Calculated properties

formula  functional  remark  binding energy of the free neutral atom to the sheet (positive if bound) [eV]
interstitial W inside the layer in free-standing monolayer WS2 (2H) under 4% biaxial tension  r2SCAN+rVV10  not checked against measurements  4.07
Al adatom defect on a suspended 1T-SnSe2 monolayer  HSE06  depends on the cell's size; not checked against measurements  3.94
interstitial molybdenum within the layer of free-standing single-layer 2H-MoS2  HSE06  the same atoms are lower as another defect; not checked against measurements  0.84
Au adatom on a freestanding 2H-WSe2 monolayer  HSE06  not checked against measurements  0.41